Within LDA, the zirconium cobalt nickel silicide ZrCoNi5Si6 (Cmm2) (remark: doubtful: it includes the strain energy of another functional's geometry) is found to have a ZrCo6Si6–ZrNi6Si6 mixing energy (P6/mmm endmembers as reference) of 2.112 meV per atom.
ZrCo3Ni3Si6 (Cmm2) was studied in LAK (remark: doubtful: it includes the strain energy of another functional's geometry), where its ZrCo6Si6–ZrNi6Si6 mixing energy (P6/mmm endmembers as reference) equals -5.629 meV per atom.